{"compound": "added lithium atom in amorphous SiO2 with OH/Si = 1/6", "system": "charge state +1, ground-state site in each structural model, averaged over models", "method": "DFT-r2SCAN", "remark": "this method missed its lab check; the glass is a bond-switching model", "shortest interatomic distance from Li [Å]": 1.99}
{"compound": "interstitially incorporated Li in amorphous Nb2O5", "system": "charge state +1, ground-state site in each structural model, averaged over models", "method": "DFT-r2SCAN", "remark": "this method missed its lab check; a learned potential made the glass", "shortest interatomic distance from Li [Å]": 1.96}
{"compound": "GaN", "space_group": "P6_3mc", "system": "Li interstitial at a threading edge dislocation, Burgers vector 1/3⟨11-20⟩, line along [0001], glide plane (1-100), core structure: 5/7 ring, one defect per 10.4 Å of line", "method": "DFT-r2SCAN", "d_NN(Li) at the dislocation core, q = +1 [Å]": 1.85, "Löwdin charge on Li at the dislocation core in charge state +1 [e]": 0.82, "lowest-energy site to core center distance (q = +1) [Å]": 0.8, "percentage excess in Voronoi volume, in the pristine core, at its preferred site in charge state +1 [%]": 4.8}
{"compound": "extra lithium atom in compacted amorphous SiO2", "system": "charge state 0, ground-state site in each structural model, averaged over models", "method": "DFT-r2SCAN", "remark": "this method missed its lab check; the glass is a bond-switching model; charge or spin leaves the guest in some cells", "shortest interatomic distance from Li [Å]": 1.86}
{"compound": "interstitially incorporated Li in amorphous Y2Si2O7", "system": "charge state +1, ground-state site in each structural model, averaged over models", "method": "DFT-r2SCAN", "remark": "this method missed its lab check; a learned potential made the glass", "shortest interatomic distance from Li [Å]": 1.87}
{"compound": "Ge", "space_group": "Fd-3m", "system": "interstitial Li at the 30° Shockley partial, Burgers vector 1/6⟨112⟩, line along ⟨110⟩, glide plane (111), core structure: glide set, with its core atoms paired along the line, one defect per 16.1 Å of line", "method": "DFT-r2SCAN", "distance between lithium and its closest atom in the bulk, charge +1 [Å]": 2.54, "Lowdin charge of Li, bulk defect in charge state +1 [e]": 0.75}
{"compound": "single Li impurity atom in glassy SiOₓ with x = 1.75", "system": "charge state +1, ground-state site in each structural model, averaged over models", "method": "DFT-r2SCAN", "remark": "this method missed its lab check; the glass is a bond-switching model", "shortest interatomic distance from Li [Å]": 1.96}
{"compound": "interstitially incorporated Li in amorphous Si4O5N2", "system": "charge state 0, ground-state site in each structural model, averaged over models", "method": "DFT-r2SCAN", "remark": "this method missed its lab check; a learned potential made the glass; charge or spin leaves the guest in some cells", "shortest interatomic distance from Li [Å]": 1.96}
{"compound": "interstitially incorporated Li in amorphous ZnSnO3", "system": "charge state +1, ground-state site in each structural model, averaged over models", "method": "DFT-r2SCAN", "remark": "this method missed its lab check; a learned potential made the glass", "shortest interatomic distance from Li [Å]": 1.91}